Calculated properties

Compound; Case; Method; Remark; Result
otherwise hydrogen-covered silicon (110) face; band of the symmetric Si-H stretch of SiH2 bonded to C and Si (one mode per cell) at the reacting site before the step SiH2CH3* → SiH* + CH4(g) (at two bonded surface atoms (Si-SiH2CH3 and Si-H)), computational cell 1.3 nm² in area; r2SCAN+rVV10; "not checked against measurements; this method's intensities are noisy on Si and Ge, and weak ones by twofold or more"; out-of-plane IR intensity per cell 6.1 km/mol
amorphous SiO2 with 4.1 OH per nm²; "band of the rock of CH3 bonded to N (mixed with the N-C stretch of CH2 bonded to C and N; rock of CH3 bonded to C; the higher in wavenumber of 2 such; 2 modes per cell) at the reacting site after the step O-H* + Hf(NEtMe)4 → O-Hf(NEtMe)3* + HNEtMe, 1.5 nm² cell"; r2SCAN+rVV10; "not checked against measurements; one small patch, and a learned potential made the glass; the product may have lower forms"; out-of-plane IR intensity per cell 3.0 km/mol
β-Si3N4(0001) with 6.0 NH2/nm² and 6.0 NH/nm²; "band of the rock of CH3 bonded to N (the 2nd highest in wavenumber of 4 such; one mode per cell) at the reacting site after the step N-H* + SiMe2(NMe2)2 → N-SiMe2(NMe2)* + HNMe2, computational cell 1.5 nm² in area"; DFT (PBEsol); "not checked against measurements; the product may have lower forms; rough, from few k-points"; in-plane infrared intensity Ix + Iy per cell 1.8 km/mol